Computed values

| formula | system | method | remark | ΔE_diss(0 K) [eV] |
|---|---|---|---|---|
| the gas-phase dissociation IrO2Cl2⁺ → IrO2Cl⁺ + Cl | - | ωB97M-V//ωB97X-D3(BJ) | not checked against measurements; unsure, as CCSD(T) disagrees | 1.77 |
| cleavage of free RhOF⁺ into RhO and F with the charge retained on the F fragment | - | ωB97M-V//ωB97X-D3(BJ) | not checked against measurements | 11.23 |
| gas-phase dissociation AlH(OSiH3)⁺ → AlH + SiH3O⁺ (rearranged) | - | ωB97M-V//ωB97X-D3(BJ) | not checked against measurements | 3.39 |
| gas-phase dissociation CF3CF=CH2⁺ → CF3CCH2⁺ + F | parent molecule: 2,3,3,3-tetrafluoropropene | ωB97M-V//ωB97X-D3(BJ) | not checked against measurements | 3.80 |
| gas-phase dissociation Al(NEt2)2⁺ → Al(NEt2) + NEt2⁺ (rearranged) | - | ωB97M-V//ωB97X-D3(BJ) | not checked against measurements | 1.56 |
| the gas-phase dissociation GaFI2⁻ → GaFI⁻ + I | - | ωB97M-V//ωB97X-D3(BJ) | not checked against measurements | 1.67 |
| anion dissociation (BaF2⁻ → BaF + F⁻, gas phase) | - | ωB97M-V//ωB97X-D3(BJ) | not checked against measurements | 3.21 |
| the gas-phase dissociation GeH(NH2)2⁺ → GeH(NH2) + NH2⁺ | - | ωB97M-V//ωB97X-D3(BJ) | not checked against measurements | 6.65 |
| gas-phase dissociation Ti(MeCp)Cl3⁻ → TiCl3⁻ + MeCp | - | ωB97M-V//ωB97X-D3(BJ) | not checked against measurements | 3.16 |
| anion dissociation (HfI4⁻ → HfI3 + I⁻, gas phase) | - | ωB97M-V//ωB97X-D3(BJ) | not checked against measurements | 2.40 |
| the gas-phase dissociation Ir(NH2)2⁺ → Ir(NH2) + NH2⁺ | - | ωB97M-V//ωB97X-D3(BJ) | not checked against measurements; a ground state's spin is unsure | 6.67 |
| BF(NH2)⁺ formation via neutral loss of NH2 from BF(NH2)2⁺ in the gas phase | - | ωB97M-V//ωB97X-D3(BJ) | not checked against measurements | 3.03 |
| the gas-phase dissociation LaMe⁻ → La + CH3⁻ | - | ωB97M-V//ωB97X-D3(BJ) | not checked against measurements; an atom's spin-orbit lowering may be too small | 3.15 |
| the gas-phase dissociation SO(OH)2⁺ → SO(OH) + OH⁺ | parent molecule: sulfurous acid | ωB97M-V//ωB97X-D3(BJ) | not checked against measurements | 5.79 |
| gas-phase dissociation [(LiCl)2]⁻ (rearranged) → LiCl⁻ + LiCl | - | ωB97M-V//ωB97X-D3(BJ) | not checked against measurements; the ion is at best metastable | 1.70 |
| gas-phase dissociation SnMe(CF3)⁺ → SnMe + CF3⁺ | - | ωB97M-V//ωB97X-D3(BJ) | not checked against measurements | 2.88 |
| gas-phase dissociation Rh(acac)(CO)⁻ → Rh(CO) + acac⁻ | acac: acetylacetonato | ωB97M-V//ωB97X-D3(BJ) | not checked against measurements | 2.04 |
| reaction AlCl3(CO)⁺(g) → AlCl2(CO)⁺(g) + Cl(g) | - | ωB97M-V//ωB97X-D3(BJ) | not checked against measurements | 1.25 |
| the gas-phase dissociation SiI(OMe)2⁺ → SiI(OMe)⁺ + OCH3 | - | ωB97M-V//ωB97X-D3(BJ) | not checked against measurements | 5.03 |
| reaction AlH3⁺(g) → AlH2⁺(g) + H(g) | - | ωB97M-V//ωB97X-D3(BJ) | not checked against measurements | 0.23 |
| the gas-phase dissociation CoCl2(PMe3)⁻ → CoCl(PMe3)⁻ + Cl | - | ωB97M-V//ωB97X-D3(BJ) | not checked against measurements; a ground state's spin is unsure | 5.03 |
| gas-phase dissociation MgMeCl⁺ → MgCl + CH3⁺ | - | ωB97M-V//ωB97X-D3(BJ) | not checked against measurements | 3.27 |
| gas-phase dissociation Al(vinyl)Cl2⁻ → AlCl2 + C2H3⁻ | - | ωB97M-V//ωB97X-D3(BJ) | not checked against measurements | 4.06 |
| gas-phase dissociation HfF2(NMe2)⁻ → HfF(NMe2) + F⁻ | - | ωB97M-V//ωB97X-D3(BJ) | not checked against measurements | 4.08 |